* NbV2As (space group Cmcm): PET-MAD-S 1.6 (machine-learned potential) lowest q = 0 optical phonon frequency ν_opt (minus sign if imaginary) 92.63 cm-1
* Zr7Rh6 (space group R-3m, no. 166): MACE-MPA-0 (machine-learned potential) lowest q = 0 optical phonon frequency ν_opt (minus sign if imaginary) 60.12 cm-1
* CsRb2TcO4 (space group I-4, no. 82): PET-OMat-S (machine-learned potential) lowest q = 0 optical phonon frequency ν_opt (minus sign if imaginary) 53.65 cm-1
* Cr5Co (space group Cmmm, no. 65): MEAM (force field) lowest q = 0 optical phonon frequency ν_opt (minus sign if imaginary) 93.96 cm-1